Sc2BN3 (No. 186)
functional: r²SCAN
average electron effective mass: 0.35 m₀

TiCa2SiO6 (No. 123)
functional: LAK
remark: doubtful
average electron effective mass: 0.63 m₀

Ti2ThO6 (No. 15), [010] axis strained by +1%, remaining dimensions unchanged
functional: GGA-PBEsol
average electron effective mass: 2.88 m₀

SnZn4SiO8 (No. 12), lattice fixed to that of Cd4SnSiO8
functional: GGA-PBEsol
average electron effective mass: 0.18 m₀